DFT results

compound & case & functional & remark & result \\
\hline
hafnon (hafnium silicate) & Cu dopant on a Hf site (CuHf) & hybrid DFT (HSE06) & this method missed its lab check & upper limit of the stable charge-state range 1 e; q$_{min}$ (lowest stable charge state) -3 e \\
V_O+F near the SiO$_{2}$/relaxed Si$_{0.5}$Ge$_{0.5}$(001) interface & 0.0 Å from interface 1 on the amorphous SiO$_{2}$ side & hybrid DFT (HSE06) & one site in one model; its depth differs with its charge; not checked against measurements & energy released on binding a free F atom, with the defect in charge state 0 both before and after 3.65 eV; energy released on binding a free F atom, with the defect in charge state -1 both before and after 6.54 eV; F removal energy referenced to the free atom at E$_{F}$ = E$_{v}$ + E$_{g}$ of Si$_{0.5}$Ge$_{0.5}$ (positive if bound) 4.09 eV \\
Al(CH$_{3}$)$_{3}$* → Al(CH$_{3}$)$_{2}$* + CH$_{3}$* on the (110) face of NiAl, Al/Ni-terminated, with 5.3 CH$_{3}$ nm⁻² preadsorbed & supercell area of 0.94 nm² & r²SCAN+rVV10//rev-vdW-DF2 & this method puts whole depositions too far uphill & surface reaction energy ΔE, each adsorbate in its own cell -0.36 eV \\
zinc oxide & Sn-Al pair (SnZn–AlZn), charge +1, Cs symmetry, local vibrational mode: the 5th highest of 7, in a phonon gap & DFT (r2SCAN) & the structure may be metastable in r2SCAN & proportion of the vibrational mode's kinetic energy localised on the aluminum of the defect 0.20; kinetic energy distribution (KED) fraction for one oxygen atom in the vicinity of the defect 0.14; normalized kinetic energy distribution (KED) weight in the mode for a neighboring O atom 1.79 Å away from the defect's Al 0.12; normalized kinetic energy distribution (KED) weight in the mode for a neighboring O atom 1.76 Å away from the defect's Al 0.10; KE(O)/KE(mode) for O at 1.78 Å from defect Al (higher ratio of 2 such atoms) 0.09; fraction of the mode's kinetic energy on an O atom 1.78 Å from the defect's Al (smaller fraction of 2 such atoms) 0.08 \\
reconstructed bare monoclinic HfO$_{2}$(001) with O then replaced by 2 F at 5.7 per nm² & recoil ejection of F from the surface, T = 0 K, cell area A = 1.06 nm², outward recoil ⊥ surface, outermost F bound to 1 surface Hf & r²SCAN molecular dynamics & not checked against measurements; the fragment may still share charge with the slab where its flight was stopped & estimated final outward KE of ejected F following a recoil of 8.017 eV 0.20 eV \\
reaction Ti(CH3CH(CH3)O)4(g) + 2 Al(N(CH3)2)3(g) → TiAl(s) + AlH(N(CH3)2)2(g) + 4 CH3CHCH2(g) + 4 HCN(g) + 4 CO(g) + 23/2 H2(g) & - & optB88-vdW//rev-vdW-DF2 & this method missed its lab check, putting depositions too far uphill & ΔE$_{elec}$ of reaction 23.61 eV; ΔG$_{rxn}$ (200 °C, each gas at 1 bar) 5.46 eV; ΔG$_{rxn}$ (300 °C, each gas at 1 bar) 2.37 eV; ΔG$_{rxn}$ (400 °C, each gas at 1 bar) -0.72 eV \\
adsorbed Sn monomer at a type-B step (triangular microfacet) on Pt(111) & - & r²SCAN+rVV10 & this method missed its lab check on barriers; the slab's magnetism may be an artefact & upper-terrace diffusion barrier (hopping) 0.224 eV; hop barrier for an adatom attached at the step's foot, moving along the step 0.387 eV; E$_{hop}$ for descent over the step (from the upper edge) 0.463 eV; Ehrlich-Schwoebel (ES) barrier, hopping mechanism, as descent saddle minus terrace saddle 0.359 eV; descent saddle-point energy for the exchange mechanism, relative to the upper-edge adsorption site 0.703 eV; Ehrlich–Schwoebel barrier for exchange (step-descent saddle energy minus terrace saddle energy) 0.598 eV \\
the gas-phase dissociation Cu(dmap)2⁺ → Cu(dmap) + dmap⁺ (rearranged) & dmap: 1-dimethylamino-2-propoxo & ωB97M-V//ωB97X-D3(BJ) & not checked against measurements & ΔE of dissociation at 0 K 1.27 eV \\